Calculations on the complex formed by yttrium substituting for aluminum and yttrium substituting for aluminum in wurtzite AlN [P6₃mc] (charge -1, spin 1/2, about Cs symmetry, nucleus: Al with 4 N at 1.85 to 1.90 Å, 3.18 Å from the atom with the most spin, mean of 2 alike) with HSE06 (remark: rough, as it's sensitive to the k-mesh; the isotropic part lacks core polarization) yield a principal ²⁷Al hyperfine coupling of smallest magnitude of 19.7 MHz, an aluminum-27 A-tensor principal value ranked second by magnitude of 19.9 MHz and a principal ²⁷Al hyperfine coupling of largest magnitude of 21.9 MHz.